Computed values

PBEsol predicts that PbCrF6 (R-3m) (using the PbRhF6 cell parameters) has an electronic DOS in a window of about ±0.2 eV centered on the Fermi energy of 0.807 states/eV per atom, a near-EF spin polarization of 100 % and a largest on-site spin moment of 1.921 μB.